DFT results

TaNb3C2N2 (space group Cm, monoclinic) (+2% strain applied along the [010] axis) was studied in DFT-LDA, where its longest center-to-vertex distance in the C coordination polyhedron equals 2.158 Å and its mean transverse strain ε_trans equals -0.826 %.
HfMoN2 (space group P3m1, trigonal) was studied in MACE-MPA-0 (machine-learned potential), where its lowest ω_opt(Γ) (< 0 if imaginary) equals 54.88 cm⁻¹.
Within r2SCAN meta-GGA, AlNO4 (space group P3121) is found to have an a of 4.421 Å, a lattice parameter c of 10.46 Å, a ρ of 2.953 g/cc, an average nearest-neighbor distance of 1.437 Å, a shortest O–X distance (X in the first shell) of 1.367 Å and a longest center-to-vertex distance in the O coordination polyhedron of 1.374 Å.
Within HSE06@PBE, SrAl2HfO6 (space group R32, rhombohedral) is found to have a computed lowest direct band-gap energy E_dir of 5.629 eV.